Computed values

Within r2SCAN, tetragonal CrNi6Sn [P4/mmm] is found to have a DOS near EF (about ±0.2 eV) of 0.932 states/eV per atom, a spin polarization near the Fermi level of 40.29 % and a maximum site-projected spin moment of 2.256 Bohr magnetons.
tetragonal MgSc3Au2 [P4/mmm] was studied in LDA, where its DOS near EF (about ±0.2 eV) equals 0.970 states/eV per atom.